Computed values

compound & space group & method & inverse range of the dielectric screening [Å⁻¹] \\
\hline
Ag$_{2}$In$_{2}$Te$_{3}$S & C2 & a fit to the RPA's screening (on r2SCAN's bands) & 1.16 \\